DFT results

Task: estimate the r²SCAN result for Ca3Mg9Rh2 in No. 71.
Answer: resistivity times mean free path along worst axis 19.8 ×10⁻¹⁶ Ω m²